Computed values

When NH on clean Mo(110) (non-dissociative adsorption, θ = 0.89 nm⁻²) is calculated with vdW-DF2, the shortest bond from adsorbate N to surface Mo is 2.14 Å.